DFT results

α-cristobalite SiO₂(101) surface with 2.4 trimethylsiloxy groups/nm² and 2.4 OH/nm², etch step (*O)Si(CH3)3 + HF(g) + H2O(g) → (*O)SiF(CH3)2 + CH4(g) + H2O(g) (HF replacing CH3, with H2O as the proton's relay), 1.63 nm² cell by r2SCAN+rVV10 (remark: not checked against measurements) => co-adsorption energy of both molecules before reaction (negative if bound) -1.49 eV, reaction energy (from the separated reactants to the separated products) -1.98 eV, reaction energy (from the separated reactants to the adsorbed products, before desorption) -2.44 eV, desorption energy of both gaseous products 0.46 eV
F-terminated m-HfO₂(-111) (18.3 F nm⁻²), C atom (bonded to O and Co; C-O 1.14 Å, C-Co 1.73 Å) of intact adsorbed CoCp(CO)2, coverage 0.76 per nm² by PBEsol ΔSCF on r2SCAN+rVV10 geometries (remark: its lab check passed, but had no case like this; the surface is metastable, as it has a lower form; a bond of the surface opens) => core-level C 1s binding energy (from the vacuum level of the adsorbate-free surface, calibrated to one measured line) 293.20 eV